First-principles data

LaYPd₂ intermetallic (space group Fm-3m, no. 225)
functional: WC
remark: doubtful: it includes the strain energy of another functional's geometry
formation energy: -0.76 eV/atom

CoAlSi (cobalt aluminum silicide) (space group P2₁/m, no. 11)
functional: HSE06
density of states within about 0.2 eV of the Fermi level: 0.358 states/eV per atom

GeSn₂C₃ (space group P3m1, no. 156)
functional: GLLB-SC
calculated band gap: 1.67 eV

Cu2ZnPbSe4 (space group I-4)
functional: PBEsol
volume: 23.4 Å³/atom

KCoO2 (space group P4/nmm), -1% biaxial strain in the (001) plane
functional: PBEsol
remark: not the ground state
largest spin moment on one atom: 2.664 μB
energy relative to the unstrained cell: 1.628 meV/atom
mean in-plane stress, positive in tension: -1.800 GPa

Au₂SiS₃ (space group Cmc2₁, no. 36)
functional: LMBJ
calculated band gap: 1.88 eV

Sc₂PtPd intermetallic (space group P4/mmm, no. 123)
functional: SCAN
density of states within about 0.2 eV of the Fermi level: 0.515 states/eV per atom
mean Fermi velocity: 7.428 10⁵ m/s

Ag₁₀InSn intermetallic (space group C2/m, no. 12), (001)-plane biaxial strain: +1.5%
functional: PBEsol
remark: without LO-TO splitting
highest zone-center phonon frequency: 168 cm-1

SnNb2O6 (space group C2/c)
functional: PBEsol
static dielectric constant: 74.5

Cs₄AuAgAs₂ (cesium gold silver arsenide) (space group C2/m, no. 12)
functional: r2SCAN
mean distance from the Ag site to its 2 nearest neighbours: 2.536 Å

BaMg₂As₂O₈ (space group R-3, no. 148), at 3 gigapascals
functional: HSE06+BSE
binding energy of the lowest direct exciton: 0.825 eV
energy of the lowest bright exciton: 4.920 eV
refractive index at 589 nm with excitons: 1.839

Cr₂InGaO₆ (chromium indium gallium oxide) (space group Pm, no. 6)
functional: WC
remark: doubtful: it includes the strain energy of another functional's geometry
formation energy: -1.80 eV/atom